DFT results

When the (11-20) surface of ferroelectric LiNbO3 (R3c) (5.1 Å film) is calculated with PBE0@PBE, the calculated lowest direct bandgap is 6.219 eV. As measured, bulk LiNbO3 (R3c) has a smallest direct gap of 4.3 eV (single crystal, 298 K, direct transition).